First-principles data

HSE06@PBE run on Cs2Nb2I3Br3 (Amm2), under biaxial strain of +1% in the (001) plane, other dimensions fixed finished: calculated band gap = 1.5 eV